Simulation summary

B3LYP-D4/C-PCM gives the intermediate in the aqueous oxidation of the Si-Si bond of SiH(OH)-Si on an edge of a ten-atom cage cut from silicon and capped with H, as on a (100) face (a cluster model of silicon) by ClO⁻ (3 further explicit waters, etchant at 1 mol/L, multistep oxidation; at this point: adduct) a Si(central)–Si(leaving) bond length of 2.379 Å.
B3LYP-D4/C-PCM predicts that the first transition state in the aqueous oxidation of the Si-Si bond of SiH2(OH)-SiH3 (a cluster model of silicon) by H2SO5 (3 further explicit waters, etchant at 1 mol/L, its parts already together, multistep oxidation; at this point: Si-O forms and H transfer) has a Si(central)–Si(leaving) bond length of 2.350 Å, a magnitude of the unstable-mode frequency of 265 1/cm, a length of the forming Si–O bond of 2.080 Å and a ∠(forming bond, bond to LG) of 89 deg.
B3LYP-D4/C-PCM gives the intermediate in aqueous HO2⁻ oxidation of the Si-Si bond in the SiH2(SiH3)-SiH3 silicon cluster model (4 further explicit waters, etchant at 1 mol/L, multistep oxidation; at this point: with the bond whole) a Si(central)–Si(leaving) bond length of 2.366 Å.
B3LYP-D4/C-PCM predicts that the intermediate in aqueous H2SO5 oxidation of the Si-Si bond of SiF3-SiH3, a silicon cluster model (3 further explicit waters, etchant at 1 mol/L, its parts already together, multistep oxidation; at this point: adduct) has a Si(central)–Si(leaving) bond length of 2.362 Å, a new Si–O bond length of 1.848 Å and an angle between the newly formed bond and the leaving-group bond of 85 deg.
B3LYP-D4/C-PCM predicts that the third transition state in the aqueous oxidation of the Si-Si bond of Si(SiH3)F2-SiH3 (a cluster model of silicon) by HO2⁻ (6 further explicit waters, etchant at 1 mol/L, multistep oxidation; at this point: Si-O forms, Si-Si breaks, O-O breaks and H transfer) has a Si(central)–Si(leaving) bond length of 2.487 Å and a magnitude of the unstable-mode frequency of 400 1/cm.
B3LYP-D4/C-PCM predicts that the transition state in the aqueous oxidation of the Si-Si bond of SiH2-SiH2 in the ring SiH2(SiH2)5 (a cluster model of amorphous silicon) by peracetic acid (3 further explicit waters, etchant at 1 mol/L, one-step oxidation; at this point: 2 Si-O bonds form, Si-Si breaks, O-O breaks and 4 H transfers) has a Si(central)–Si(leaving) bond length of 2.431 Å, a magnitude of the unstable-mode frequency of 488 1/cm, a length of the forming Si–O bond of 1.826 Å and a ∠(forming bond, bond to LG) of 73 deg.
B3LYP-D4/C-PCM gives the second intermediate in the aqueous cleavage of the Si-Si bond of SiH3-SiH3 (a cluster model of silicon) by water (4 further explicit waters, in pure water, associative path; at this point: with the bond broken and a new group on the center) a Si(central)–Si(leaving) bond length of 4.170 Å, a new Si–O bond length of 1.665 Å and an angle between the newly formed bond and the leaving-group bond of 42 deg.
B3LYP-D4/C-PCM predicts that the intermediate in aqueous H2O2 oxidation of the Si-Si bond of SiH(SiH3)2-SiH3, a silicon cluster model (2 further explicit waters, etchant at 1 mol/L, multistep oxidation; at this point: with the bond whole) has a Si(central)–Si(leaving) bond length of 2.385 Å.
B3LYP-D4/C-PCM predicts that TS2 of Si–Si bond oxidation by H2O2(aq), SiH2(SiH3)–SiH3 silicon model cluster (4 further explicit waters, etchant at 1 mol/L, multistep oxidation; at this point: Si-O forms, Si-Si breaks and O-O breaks) has a Si(central)–Si(leaving) bond length of 2.418 Å, a magnitude of the unstable-mode frequency of 407 1/cm, a length of the forming Si–O bond of 2.673 Å and a ∠(forming bond, bond to LG) of 43 deg.
B3LYP-D4/C-PCM predicts that the second transition state in the aqueous oxidation of the Si-Si bond of SiF3-SiF3 (a cluster model of silicon) by HO2⁻ (3 further explicit waters, etchant at 1 mol/L, multistep oxidation; at this point: Si-O forms) has a Si(central)–Si(leaving) bond length of 2.334 Å, a magnitude of the unstable-mode frequency of 53 1/cm, a length of the forming Si–O bond of 2.744 Å and a ∠(forming bond, bond to LG) of 66 deg.
B3LYP-D4/C-PCM predicts that the second transition state in the aqueous cleavage of the Si-Si bond of SiH2(OH)-SiH3 (a cluster model of silicon) by F⁻ with NH4⁺ (3 further explicit waters, etchant at 1 mol/L, its parts already together, associative path; at this point: Si-Si breaks) has a Si(central)–Si(leaving) bond length of 3.155 Å and a magnitude of the unstable-mode frequency of 63 1/cm.
B3LYP-D4/C-PCM gives TS2 for aqueous cleavage of the Si-Si bond of SiH2F-SiH3 (silicon cluster model) by NH2O⁻ (3 further explicit waters, etchant at 1 mol/L, associative path; at this point: Si-O forms) a Si(central)–Si(leaving) bond length of 2.416 Å, a magnitude of the unstable-mode frequency of 78 1/cm, a length of the forming Si–O bond of 2.377 Å and a ∠(forming bond, bond to LG) of 86 deg.
B3LYP-D4/C-PCM predicts that the intermediate in the aqueous cleavage of the Si-Si bond of SiH2(SiH3)-SiH3 (a cluster model of silicon) by HF2⁻ (1 further explicit water, etchant at 1 mol/L, associative path; at this point: adduct) has a Si(central)–Si(leaving) bond length of 2.343 Å, a new Si–F bond length of 2.000 Å and an angle between the newly formed bond and the leaving-group bond of 90 deg.
B3LYP-D4/C-PCM gives the first transition state in the aqueous cleavage of the Si-Si bond of SiH2(NH2)-SiH3 (a cluster model of silicon-rich nitride) by water (3 further explicit waters, in pure water, associative path; at this point: Si-O forms and 4 H transfers) a Si(central)–Si(leaving) bond length of 2.345 Å, a magnitude of the unstable-mode frequency of 911 1/cm, a length of the forming Si–O bond of 2.245 Å and a ∠(forming bond, bond to LG) of 86 deg.
B3LYP-D4/C-PCM gives the intermediate in the aqueous oxidation of the Si-Si bond of SiH2-SiH2 in the ring SiH2(SiH2)4 (a cluster model of amorphous silicon) by peracetic acid (3 further explicit waters, etchant at 1 mol/L, multistep oxidation; at this point: adduct) a Si(central)–Si(leaving) bond length of 2.367 Å, a new Si–O bond length of 2.030 Å and an angle between the newly formed bond and the leaving-group bond of 84 deg.
B3LYP-D4/C-PCM predicts that the first transition state in the aqueous cleavage of the Si-Si bond of SiHF2-SiH3 (a cluster model of silicon) by HF with H3O⁺ (3 further explicit waters, etchant at 1 mol/L, its parts already together, associative path; at this point: Si-F forms) has a Si(central)–Si(leaving) bond length of 2.339 Å, a magnitude of the unstable-mode frequency of 94 1/cm, a length of the forming Si–F bond of 2.293 Å and a ∠(forming bond, bond to LG) of 78 deg.
B3LYP-D4/C-PCM predicts that the first intermediate in the aqueous cleavage of the Si-Si bond of Si(SiH3)F2-SiH3 (a cluster model of silicon) by F⁻ (1 further explicit water, etchant at 1 mol/L, associative path; at this point: adduct) has a Si(central)–Si(leaving) bond length of 2.356 Å.
B3LYP-D4/C-PCM gives the second intermediate in the aqueous cleavage of the Si-Si bond of SiH3-SiH3 (a cluster model of silicon) by NH2O⁻ (3 further explicit waters, etchant at 1 mol/L, associative path; at this point: with the bond broken and a new group on the center) a Si(central)–Si(leaving) bond length of 4.696 Å.
B3LYP-D4/C-PCM predicts that the third transition state (TS3) in the aqueous cleavage of the Si-Si bond of Si(SiH3)(OH)2-SiH3, a cluster model of silicon, by OH⁻ (2 further explicit waters, etchant at 1 mol/L, associative path; at this point: H transfer) has a Si(central)–Si(leaving) bond length of 4.074 Å and a magnitude of the unstable-mode frequency of 1053 1/cm.
B3LYP-D4/C-PCM predicts that the first transition state in the aqueous oxidation of the Si-Si bond of SiH(OSiH3)2-SiH3 (a cluster model of silicon's native oxide) by ClO⁻ (3 further explicit waters, etchant at 1 mol/L, multistep oxidation; at this point: Si-O forms) has a Si(central)–Si(leaving) bond length of 2.338 Å, a magnitude of the unstable-mode frequency of 35 1/cm, a length of the forming Si–O bond of 2.410 Å and a ∠(forming bond, bond to LG) of 80 deg.
B3LYP-D4/C-PCM gives the first intermediate in the aqueous cleavage of the Si-Si bond of SiH3-SiH3 (a cluster model of silicon) by OH⁻ (2 further explicit waters, etchant at 1 mol/L, associative path; at this point: adduct) a Si(central)–Si(leaving) bond length of 2.353 Å, a new Si–O bond length of 1.906 Å and an angle between the newly formed bond and the leaving-group bond of 91 deg.
B3LYP-D4/C-PCM gives the second transition state in the aqueous oxidation of the Si-Si bond of Si(OH)3-SiH2F (a cluster model of silicon) by peracetic acid (3 further explicit waters, etchant at 1 mol/L, multistep oxidation; at this point: Si-O forms, Si-Si breaks and O-O breaks) a Si(central)–Si(leaving) bond length of 2.392 Å, a magnitude of the unstable-mode frequency of 333 1/cm, a length of the forming Si–O bond of 2.235 Å and a ∠(forming bond, bond to LG) of 47 deg.
B3LYP-D4/C-PCM gives the earliest first-order saddle point in the aqueous hydrolysis of the Si-Si linkage of Si(SiH3)(OH)2-SiH3, a cluster representing silicon (2 further explicit waters, in pure water, direct path with no adduct; at this point: Si-O forms and Si-Si breaks) a Si(central)–Si(leaving) bond length of 3.541 Å, a magnitude of the unstable-mode frequency of 56 1/cm, a length of the forming Si–O bond of 1.709 Å and a ∠(forming bond, bond to LG) of 168 deg.
B3LYP-D4/C-PCM predicts that the transition state in the aqueous oxidation of the Si-Si bond of SiH-Si at a corner of a ten-atom cage cut from silicon and capped with H, as on a (111) face (a cluster model of silicon) by H2O2 with HF (3 further explicit waters, etchant at 1 mol/L, its parts already together, one-step oxidation; at this point: 2 Si-O bonds form, Si-Si breaks, O-O breaks and 4 H transfers) has a Si(central)–Si(leaving) bond length of 2.471 Å, a magnitude of the unstable-mode frequency of 526 1/cm, a length of the forming Si–O bond of 2.538 Å and a ∠(forming bond, bond to LG) of 42 deg.
ωB97X-D3(BJ) gives the transition state of the gas-phase oxidative addition Ru(Me-amd)2(CO) + Si2H6 → Ru(Me-amd)2(SiH3)2(CO) (singlet path; Me-amd: N,N'-dimethylacetamidinate) a breaking Si-Si bond distance of 2.35 Å, a Si-Si Mayer bond order (breaking bond) of 0.90, a Ru-Si distance of the shorter forming bond of 2.96 Å, a MBO of the shorter forming Ru···Si bond at the TS of 0.11, a Ru-Si distance of the longer forming bond of 3.12 Å and a Mayer bond order of the longer forming Ru–Si bond of 0.07.
B3LYP-D4/C-PCM gives the intermediate in the aqueous cleavage of the Si-Si bond of SiH2(SiH3)-SiH3 (a cluster model of silicon) by HF (6 further explicit waters, etchant at 1 mol/L, associative path; at this point: adduct) a Si(central)–Si(leaving) bond length of 2.470 Å, a new Si–F bond length of 1.879 Å and an angle between the newly formed bond and the leaving-group bond of 176 deg.